DFT results

r²SCAN+rVV10 predicts that Pd3HgTe2 (space group No. 164) has a D_calc of 9.71 g cm⁻³, an E_compound − E_competing phases of 158 meV per atom, a crystal binding energy relative to isolated atoms of 3.37 eV per atom and an electronic DOS g(EF) of 0.44 per eV per atom.
DFT-r2SCAN predicts that LaHSe (space group No. 194) has a D_calc of 6.12 g cm⁻³, an E_compound − E_competing phases of -101 meV per atom and a crystal binding energy relative to isolated atoms of 4.69 eV per atom.
r²SCAN+rVV10 gives Hf2FeTe2 (space group No. 160) a D_calc of 9.04 g cm⁻³, a crystal binding energy relative to isolated atoms of 4.89 eV per atom and an electronic DOS g(EF) of 0.33 per eV per atom.
r²SCAN+rVV10 predicts that Li3TaS4 (space group I-42m) has a D_calc of 3.29 g cm⁻³, an E_compound − E_competing phases of 116 meV per atom and a crystal binding energy relative to isolated atoms of 4.47 eV per atom.
DFT-r2SCAN gives MgRbCl3 (space group No. 221) a D_calc of 2.86 g cm⁻³, an E_compound − E_competing phases of 5 meV per atom and a crystal binding energy relative to isolated atoms of 3.50 eV per atom. As measured, MgRbCl3 (6H, P63/mmc) has a density of 2.77 g/cm³ (single crystal).
DFT-r2SCAN predicts that GdKO2 (space group No. 166) has a D_calc of 5.70 g cm⁻³, an E_compound − E_competing phases of -153 meV per atom and a crystal binding energy relative to isolated atoms of 5.56 eV per atom. As measured, GdKO2 (R-3m) has a density of 5.73 g/cm³ (α-NaFeO2 type, X-ray density).
DFT-r2SCAN predicts that Pt2AcGe2 (space group No. 139) has a D_calc of 12.23 g cm⁻³, a crystal binding energy relative to isolated atoms of 5.48 eV per atom and an electronic DOS g(EF) of 0.375 per eV per atom.
DFT-r2SCAN gives ZnF2 (space group No. 225) a D_calc of 5.54 g cm⁻³, an E_compound − E_competing phases of 128 meV per atom and a crystal binding energy relative to isolated atoms of 3.54 eV per atom. When ZnF2 (P42/mnm) is measured, the cohesive energy is 3.63 eV per atom (heats of formation). When ZnF2 (rutile, P42/mnm) is measured, the density is 4.96 g/cm³ (X-ray).
DFT-r2SCAN gives PtBa (space group No. 194) a D_calc of 9.06 g cm⁻³, a crystal binding energy relative to isolated atoms of 4.74 eV per atom and an electronic DOS g(EF) of 0.25 per eV per atom.
DFT-r2SCAN predicts that Ni2TbGe2 (space group No. 139) has a D_calc of 8.79 g cm⁻³ and an electronic DOS g(EF) of 0.61 per eV per atom.
r²SCAN+rVV10 predicts that Au3Ag4Pt2 (space group No. 164) has a D_calc of 15.84 g cm⁻³, an E_compound − E_competing phases of 34 meV per atom, a crystal binding energy relative to isolated atoms of 4.08 eV per atom and an electronic DOS g(EF) of 0.32 per eV per atom.
DFT-r2SCAN predicts that Al6ThSmLa (space group No. 160) has a D_calc of 5.46 g cm⁻³, an E_compound − E_competing phases of 39 meV per atom and an electronic DOS g(EF) of 0.38 per eV per atom.